Calculated properties

In2GaAl3N6 [P3m1] / PET-OMat-S (machine-learned potential) (remark: without LO-TO splitting) / highest optical phonon frequency at Γ 789 1/cm
SnGeSeTe [#160], (0001) plane strained biaxially by +1.5% / DFT-PBEsol / cell volume per atom 26.7 Å³/atom
hafnium tantalum niobium germanide Hf₂TaNbGe₂ [#71], under +3% shear between [001] and [010] / DFT-PBEsol (remark: without LO-TO splitting) / highest optical phonon frequency at Γ 282 1/cm
cadmium mercury selenide CdHgSe₂ [#123] / PBEsol+D3(BJ) (remark: without LO-TO splitting) / highest optical phonon frequency at Γ 180 1/cm
CsCdTlF4 [I4mm] / vdW-DF-cx / enthalpy of formation -2.41 eV/atom
MgScCu₂ intermetallic [#225], (111) plane strained biaxially by +2% / DFT-r2SCAN / lowest optical-branch frequency at the BZ center (negative for an imaginary mode) 82.88 1/cm
calcium magnesium oxide CaMgO₂ [#59], (001) plane strained biaxially by +1.6% / DFT-PBEsol / lowest optical-branch frequency at the BZ center (negative for an imaginary mode) 39.68 1/cm / average high-frequency dielectric constant 3.683 / directionally averaged long-wavelength refractive index 1.919
scandium indium bismuth oxide ScInBiO₂ [#107] / MACE-MPA-0 (machine-learned potential) / cell volume per atom 18.7 Å³/atom
Cs₃SbTe₃ [#160] / DFT-HSE06 (remark: doubtful) / hole effective mass (harmonic mean over directions) 1.156 m0
copper manganese zirconium telluride Cu₂MnZrTe₄ [#42] / DD-PBE0 / magnetization M 0.00 μ_B/atom
NaN3 [C2/m] / DFT-r2SCAN / average high-frequency dielectric constant 2.274 / directionally averaged long-wavelength refractive index 1.508; vs measured: NaN3 (R-3m): electronic permittivity 2.2, refractive index 1.38 (in the basal plane)
HfScCu intermetallic [#107], at the lattice parameters of HfTiCu / DFT-PBEsol / density of electronic states g(E) within roughly 0.2 eV on either side of the Fermi level 1.266 states/eV per atom / mean Fermi velocity ⟨vF⟩ 2.247 10⁵ m/s / directionally averaged bare plasma frequency 3.629 eV / ωp (basal plane) 4.132 eV / intraband plasma energy for polarisation parallel to the c axis 2.318 eV / mean ρ0 × λ over crystal directions 10.58 10⁻¹⁶ Ω m²
MgCN₂ [#194], pressurized to 1.5 GPa / DFT-r2SCAN / lowest optical-branch frequency at the BZ center (negative for an imaginary mode) 23.10 1/cm / average κL at 300 K 27.09 W/(m K) / lattice thermal conductivity perpendicular to the c axis at 300 K 27.61 W/(m K) / lattice thermal conductivity κL along c at 300 K 26.06 W/(m K) / average lattice thermal conductivity of the isotopically pure crystal at 300 K 28.02 W/(m K)
bismuth yttrium selenide BiY₃Se₆ [#6] / HSE06+D3(BJ) / theoretical smallest direct gap 2.129 eV
TiSiO₄ [#65], at the lattice parameters of SnSiO₄ / GW (G0W0 from HSE06) / theoretical smallest direct gap 3.053 eV
Ca₂CdNSb [#123] / PET-MAD-S 1.6 (machine-learned potential) / isotropic shear modulus μ (Hill approximation) 43.92 GPa / Young's modulus (Voigt–Reuss–Hill average) 107.3 GPa / elastic stiffness constant C11 117.8 GPa / elastic stiffness constant C12 23.51 GPa / elastic stiffness constant C13 44.99 GPa / elastic stiffness constant C33 118.2 GPa